Simulation summary

With HSE06 on r²SCAN geometries, we obtain for a Ga atom (bonded to 4 O; 3.93 Å from the defect) at an O vacancy holding two H (charge 0; as two H on metals; the missing O was bonded to 2 In and 1 Zn; nearest metals In at 2.1 Å, In at 2.5 Å, Zn at 2.5 Å, Zn at 2.6 Å and Zn at 3.7 Å) in a-InGaZnO₄ at a low density of 4.75 g/cm³ (remark: such values missed their lab check; a learned potential made the glass) a quadrupole coupling C_Q of ⁷¹Ga of -17.9 MHz.